{"compound": "reaction TaCp(NH)* → Ta(Cp)* + NH* on N-terminated ε-TaN(10-11)", "method": "RPBE//rev-vdW-DF2", "remark": "this method puts whole depositions too far uphill", "reaction energy (each species adsorbed separately) [eV]": -0.09}
{"compound": "gas-phase dissociation MnCp(CO)(NH3)⁺ → MnCp(CO)⁺ + NH3", "method": "ωB97M-V//ωB97X-D3(BJ)", "remark": "not checked against measurements; a ground state's spin is unsure", "dissociation energy at 0 K [eV]": 1.37}